{"formula": "In4Se3S", "sg": "P63mc", "xc": "HSE06 hybrid DFT", "computed band-gap energy [eV]": 1.36}
{"formula": "ZrNbCu", "sg": "P4/nmm", "xc": "r2SCAN meta-GGA", "magnetic moment [μB per atom]": 0.00}
{"formula": "Nb3SeS3", "sg": "P21/m", "xc": "r2SCAN+rVV10", "plasma frequency ω_p along a [eV]": 0.86, "ω_p (E ∥ b) [eV]": 2.88, "plasma frequency along the c axis [eV]": 0.80, "largest plasma energy ħω_p along any direction [eV]": 2.88}
{"formula": "Mg2AsN3", "sg": "Cmc21", "xc": "r2SCAN meta-GGA", "lattice contribution to the thermal conductivity at 300 K, maximized over direction (Boltzmann equation, r2SCAN functional) [W/mK]": 50.54}
{"formula": "MnCo2Al4", "sg": "R-3m", "case": "(11-20) surface plane", "xc": "r2SCAN meta-GGA", "vacuum work function [eV]": 4.67}
{"formula": "Sr2Ge", "sg": "Fm-3m", "case": "(111) surface plane", "xc": "r2SCAN meta-GGA", "VBM depth below vacuum [eV]": 2.45}
{"formula": "Tc2Si", "sg": "Pnma", "xc": "r2SCAN meta-GGA", "shear modulus [GPa]": 89, "elastic modulus [GPa]": 238}
{"formula": "BaNd2S4", "sg": "I-42d", "xc": "an independent-particle absorption spectrum (r2SCAN, shifted to HSE06's gap)", "remark": "4f levels left out", "computed absorption onset relative to the band gap [eV]": 0.41, "birefringence at 589 nm": 0.033, "n at 589 nm": 2.74}
{"formula": "Ge5Te6", "sg": "R-3m", "xc": "r2SCAN meta-GGA", "magnetic moment [μB per atom]": 0.00}
{"formula": "Cd2GeS4", "sg": "I-42m", "xc": "HSE06 hybrid DFT", "magnetic moment [μB per atom]": 0.00}
{"formula": "LiNbO3-type LiTaO3", "xc": "r2SCAN meta-GGA", "lattice contribution to the thermal conductivity at 300 K, maximized over direction (Boltzmann equation, r2SCAN functional) [W/mK]": 8.28}
{"formula": "V2O5", "sg": "Pnma", "xc": "r2SCAN+rVV10", "computed band-gap energy [eV]": 2.33, "experiment": "V2O5 (orthorhombic, Pmmn): optical gap 2.2 eV (single crystal, optical absorption edge)"}